Crystal	Symmetry	System	Theory	Remark	Result
orthorhombic Ti3HfCN3	Amm2, no. 38	-	HSE06 hybrid DFT	-	E_form -1.62 eV/atom
CoGaGe	Pnma	Fe substituting for Co, 1 in 8	r2SCAN meta-GGA	-	a 7.765 angstrom; b-axis length 3.995 angstrom; unit-cell parameter c 5.582 angstrom; avg. dopant–NN distance (10 neighbors) 2.480 angstrom; relative change in volume per atom 0.282 %
tetragonal Mg4Sc5Al	P4/mmm, no. 123	neutral Sc-on-Al antisite (Sc(Al)), 40-atom supercell	r2SCAN meta-GGA	-	mean outward displacement of first-shell atoms from the defect site 0.084 angstrom; maximum change in position of a host atom 0.095 angstrom
monoclinic HfSeTe	C2/m, no. 12	nanosheet, 3 monolayers	MS0	-	EA 4.92 eV
tetragonal PtAgCuAl9	P4mm, no. 99	Pb substituting for Al (Pb(Al)) (site 9 of 9), 1 out of 36	PET-MAD-S 1.6 (machine-learned potential)	-	ΔE_sub 1.47 eV
orthorhombic Sc7Rh2Se2 (010)	Imm2, no. 44	21.0 Å thin film	HSE06 hybrid DFT	-	work function Φ 3.62 eV
MgZrN2	I41/amd	-	PET-OMAD-S (machine-learned potential)	-	volume per atom 11.3 Å³ per atom
rhombohedral Ba7Tl13ZnS14	R3, no. 146	-	HISS	-	computed largest energy gap near the Fermi level 0.989 eV; computed energy of the lowest unoccupied state relative to the highest occupied state 0.685 eV; largest single-site spin moment (m_max) 0.087 μB
orthorhombic ordered In0.75Al0.25As0.5Sb0.5	Pmm2, no. 25	neutral In-on-Sb antisite (In(Sb)) (next to 4 In), 32-atom supercell	B1WC	doubtful	total magnetic moment per cell 0.001 μB
Ti2CrZn	P4/mmm	Ta substituting for Ti, 1 in 16	HSE06 hybrid DFT	-	ΔE_sub 0.06 eV
Ba3Au2Zn2As4	P-3m1	neutral As vacancy (3-fold site), 33-atom cell, from the pure elements	PET-OMat-S (machine-learned potential)	-	defect formation enthalpy ΔHf 2.21 eV
orthorhombic Hf3TaN4	Pmm2, no. 25	neutral C interstitial (C(i)), 32-atom cell, chemical potentials of the pure elements	HSE06 hybrid DFT	doubtful: it includes the strain energy of another functional's geometry	defect formation enthalpy ΔHf 4.02 eV
MgPd3Cu2	P-3m1	-	PET-MAD-S 1.6 (machine-learned potential)	-	E_form -0.36 eV/atom
TaGe2	P3212	Mo substituting for Ta, 1 in 9	r2SCAN meta-GGA	-	ΔE_sub 0.50 eV
tetragonal Sc5In2Al (100)	I4/mmm, no. 139	4.5 Å thin film	HISS	-	computed energy band gap 0.00 eV
monoclinic Ni3Cu4 (100)	C2/m, no. 12	5.4 Å thin film	PBEsol+SOC	doubtful: it includes the strain energy of another functional's geometry	γ_surf 2.33 J/m^2
Al4PAs3	P3m1	(11-20) surface, 7.9 Å film	r2SCAN+rVV10	-	EA 3.77 eV
monoclinic ordered In0.5Ga2.5NAs2	Pm, no. 6	-	r2SCAN meta-GGA	-	a 6.586 angstrom; b-axis length 3.765 angstrom; unit-cell parameter c 9.325 angstrom
tetragonal InAu7Ge2 (100)	I4/mmm, no. 139	4.3 Å thin film	HSE06 hybrid DFT	-	computed energy band gap 0.00 eV
α-tin monoxide	-	Pb substituting for Sn (Pb(Sn)), 1 out of 16	HSE06 hybrid DFT	doubtful: it includes the strain energy of another functional's geometry	ΔE_sub 0.20 eV
tetragonal Rh2NiAl3 (101)	P4/mmm, no. 123	11.2 Å thin film	HSE06 hybrid DFT	-	work function Φ 3.80 eV
orthorhombic TiNi3Si4	Pmc2_1, no. 26	neutral Ni vacancy (V(Ni)) (12-fold site), 32-atom supercell	vdW-DF3-opt2	-	density of states N(E) averaged over approximately EF ± 0.4 eV 0.445 states/eV per atom
trigonal phosphorus	P-3m1, no. 164	nanosheet, number of layers: 1	rev-vdW-DF2	-	nearest-neighbor distance averaged over all atoms 2.267 angstrom; thickness t measured between outermost atomic centres 1.249 angstrom; a 3.276 angstrom
Ca6ZnAl	C2/m	neutral Ca-on-Zn antisite, 32-atom cell	BEEF-vdW	-	density of states N(E) averaged over approximately EF ± 0.4 eV 0.901 states/eV per atom
anosovite-type tantalum(V) nitride	-	Re substituting for Ta (Re(Ta)) (site 2 of 2), 1 out of 18	optB86b-vdW	doubtful: the moment doesn't fit the electron count, so bands are partly filled on this k-mesh	computed largest energy gap near the Fermi level 0.708 eV; computed energy of the lowest unoccupied state relative to the highest occupied state 0.000 eV
orthorhombic Mg5In	Amm2, no. 38	-	AM05	doubtful: it includes the strain energy of another functional's geometry	E_form -0.04 eV/atom
tetragonal W4Pt5Cu	P4/mmm, no. 123	-	DFT (PBEsol)	-	density of states N(E) averaged over approximately EF ± 0.2 eV 0.629 states/eV per atom; Hill-averaged shear modulus GH 147.3 GPa; Hill-averaged Young's modulus 378.9 GPa; C11 583.6 GPa; C12 102.2 GPa; C13 212.9 GPa
Cu2CrS4	P-42m	sheet, 3 layers	rVV10	-	cleavage energy 0.40 J/m^2
rhombohedral AuBi2Sb (10-10)	R-3m, no. 166	3.7 Å thin film	HISS	-	computed energy band gap 0.00 eV
Cd3InAlO6	R3m	neutral Cd vacancy (site 3 of 3), 33-atom cell	DFT (PBEsol)	doubtful: the moment doesn't fit the electron count, so bands are partly filled on this k-mesh	total magnetic moment per cell 1.75 μB; largest single-site spin moment (m_max) 0.312 μB
monoclinic NiSe4S2F2	Cm, no. 8	-	BEEF-vdW	-	electron effective mass m* 1.18 m0
La2Pt6Zn	-	(0001) surface slab, roughly 12 angstroms thick, using the ordered phase's crystallographic axes	DFT (PBEsol)	-	density of states N(E) averaged over approximately EF ± 0.2 eV 0.267 states/eV per atom